First-principles data

UCs2O4 (I4/mmm, No. 139), for T = 600 K by DFT (r2SCAN) → cubic anharmonicity of the forces at classical thermal amplitudes as a percentage of the harmonic term 25, Γ_4ph as a percentage of Γ_total for heat-carrying phonons 19, coherences' conductivity κ_C as a percentage of total lattice thermal conductivity 12
Ti2Al2BaO8 (P-3, No. 147), for T = 300 K by DFT (r2SCAN) → cubic anharmonicity of the forces at classical thermal amplitudes as a percentage of the harmonic term 15, Γ_4ph as a percentage of Γ_total for heat-carrying phonons 10, coherences' conductivity κ_C as a percentage of total lattice thermal conductivity 9
huntite-type YGa3B4O12, for T = 600 K by DFT (r2SCAN) → cubic anharmonicity of the forces at classical thermal amplitudes as a percentage of the harmonic term 18, Γ_4ph as a percentage of Γ_total for heat-carrying phonons 23, coherences' conductivity κ_C as a percentage of total lattice thermal conductivity 31
ZnMg31O32 (Pm-3m, No. 221), for T = 300 K by DFT (r2SCAN) → cubic anharmonicity of the forces at classical thermal amplitudes as a percentage of the harmonic term 12, Γ_4ph as a percentage of Γ_total for heat-carrying phonons 5
Zr4Sr4O11 (Pm, No. 6), for T = 300 K by DFT (r2SCAN) → cubic anharmonicity of the forces at classical thermal amplitudes as a percentage of the harmonic term 16, Γ_4ph as a percentage of Γ_total for heat-carrying phonons 11, coherences' conductivity κ_C as a percentage of total lattice thermal conductivity 27
orthorhombic perovskite GaYO3, for T = 600 K by DFT (r2SCAN) → cubic anharmonicity of the forces at classical thermal amplitudes as a percentage of the harmonic term 20, Γ_4ph as a percentage of Γ_total for heat-carrying phonons 10, coherences' conductivity κ_C as a percentage of total lattice thermal conductivity 23
LiAlSi (F-43m), at 600 K by DFT (r2SCAN) → cubic anharmonicity of the forces at classical thermal amplitudes as a percentage of the harmonic term 27, Γ_4ph as a percentage of Γ_total for heat-carrying phonons 11, coherences' conductivity κ_C as a percentage of total lattice thermal conductivity 2
Y2ScAlO6 (P21/c), at 600 K by DFT (r2SCAN) → cubic anharmonicity of the forces at classical thermal amplitudes as a percentage of the harmonic term 18, Γ_4ph as a percentage of Γ_total for heat-carrying phonons 10, coherences' conductivity κ_C as a percentage of total lattice thermal conductivity 22
wurtzite-kesterite ZnAg2SiS4, for T = 300 K by DFT (r2SCAN) → cubic anharmonicity of the forces at classical thermal amplitudes as a percentage of the harmonic term 21, Γ_4ph as a percentage of Γ_total for heat-carrying phonons 25, coherences' conductivity κ_C as a percentage of total lattice thermal conductivity 22
Ti5Te4 (I4/m, No. 87), for T = 300 K by DFT (r2SCAN) (remark: These force constants put the top of the spectrum at 262 cm⁻¹, where frozen waves give 276, so the fit is doubtful) → cubic anharmonicity of the forces at classical thermal amplitudes as a percentage of the harmonic term 19, Γ_4ph as a percentage of Γ_total for heat-carrying phonons 5, coherences' conductivity κ_C as a percentage of total lattice thermal conductivity 5
K2S2 (P-62m, No. 189), for T = 300 K by r2SCAN+rVV10 → cubic anharmonicity of the forces at classical thermal amplitudes as a percentage of the harmonic term 29, Γ_4ph as a percentage of Γ_total for heat-carrying phonons 14, coherences' conductivity κ_C as a percentage of total lattice thermal conductivity 14
RuMgO4 (P21/c, No. 14), for T = 600 K by DFT (r2SCAN) → cubic anharmonicity of the forces at classical thermal amplitudes as a percentage of the harmonic term 24, Γ_4ph as a percentage of Γ_total for heat-carrying phonons 15, coherences' conductivity κ_C as a percentage of total lattice thermal conductivity 15